First-principles data

compound  space group  method  theoretical energy band gap [eV]
BaCuP (barium copper phosphide)  No. 198  HSE  1.50